DFT results

1. aqueous conversion of [PbF(H2O)3]⁺ (distorted seesaw, singlet) to [PbF(H2O)5]⁺ (pentagonal pyramidal, singlet), balanced by liquid water: r2SCAN-D4/SMD//B3LYP-D4 with no outer waters (remark: not checked against measurements) standard ΔG at 25 °C 13.6 kJ mol⁻¹
2. aqueous conversion of [Ti(C6H5O)(OH)3(H2O)] (distorted trigonal bipyramidal, singlet, ligand bound by 1 phenolic O) to [Ti(C6H6O)(OH)4] (trigonal bipyramidal, singlet, ligand bound by 1 phenolic OH), balanced by liquid water; ligand, in any protonation state: phenolate: LC-ωPBE-D3(BJ)/SMD//B3LYP-D4 with no outer waters (remark: not checked against measurements) standard ΔG at 25 °C 14.2 kJ mol⁻¹
3. aqueous conversion of [InF3(OH)(H2O)2]⁻ (octahedral, singlet) to [InF3(OH)]⁻ (tetrahedral, singlet), balanced by liquid water: r2SCAN-D4/SMD//B3LYP-D4 with no outer waters (remark: not checked against measurements) standard ΔG at 25 °C 14.8 kJ mol⁻¹
4. aqueous conversion of [NbO(OH)3(H2O)2] (distorted octahedral, singlet) to [NbO(OH)3] (tetrahedral, singlet), balanced by liquid water: PBE0-D3(BJ)/SMD//B3LYP-D4 with no outer waters (remark: not checked against measurements) standard ΔG at 25 °C -12.2 kJ mol⁻¹
5. aqueous conversion of [WO2(C2H5O2)(OH)(H2O)] (octahedral, singlet, ligand bound by 1 alcohol O and 1 alcohol OH, protonated at coordinated alcohol O) to [WO(C2H4O2)(OH)2(H2O)] (octahedral, singlet, ligand bound by 2 alcohol O), balanced by liquid water; ligand, in any protonation state: ethylene glycol: ωB97M-V/SMD//B3LYP-D4 with 12 explicit outer waters and a learned potential's vibrations (remark: not checked against measurements; unsure by about 10 kJ/mol) standard ΔG at 25 °C 22.0 kJ mol⁻¹
6. aqueous conversion of [Ce(SO4)2(H2O)6]⁻ (capped square antiprismatic, doublet, ligand bound by 3 sulfuryl O) to [Ce(SO4)2(H2O)7]⁻ (tricapped trigonal prismatic, doublet, ligand bound by 2 sulfuryl O), balanced by liquid water; ligand, in any protonation state: sulfate: ωB97M-V/SMD//B3LYP-D4 with 12 explicit outer waters and a learned potential's vibrations (remark: not checked against measurements; unsure by about 10 kJ/mol) standard ΔG at 25 °C 0.0 kJ mol⁻¹
7. aqueous conversion of [Ni(C5H10NO2S)(H2O)3]⁺ (octahedral, triplet, ligand bound by 1 amine N, 1 carboxyl O and 1 thioether S) to [Ni(C5H10NO2S)(H2O)4]⁺ (octahedral, triplet, ligand bound by 1 amine N and 1 thioether S), balanced by liquid water; ligand, in any protonation state: L-methioninate: PBE0-D3(BJ)/SMD//B3LYP-D4 with no outer waters (remark: not checked against measurements) standard ΔG at 25 °C 29.1 kJ mol⁻¹
8. aqueous conversion of [Mn(NH3)3(OH)(H2O)]⁺ (trigonal bipyramidal, sextet) to [Mn(NH3)3(OH)]⁺ (tetrahedral, sextet), balanced by liquid water: r2SCAN-D4/SMD//B3LYP-D4 with no outer waters (remark: not checked against measurements) standard ΔG at 25 °C -0.9 kJ mol⁻¹